Calculated properties

| Formula | Symmetry | System | Method | G_VRH [GPa] | Hill-averaged Young's modulus [GPa] | c11 [GPa] | c12 [GPa] | c13 [GPa] |
|---|---|---|---|---|---|---|---|---|
| InAlPSb | P4̄m2, tetragonal | in the unit cell of GaAlPSb | r2SCAN meta-GGA | 30.71 | 83.29 | 150.2 | 58.45 | 82.04 |